DFT results

PBE predicts that a (110) surface slab of CoNiAl2 (thickness ≈ 10 Å, In substituted for the outermost Al) has a density of states N(E) averaged over approximately EF ± 0.2 eV of 0.522 states/eV per atom.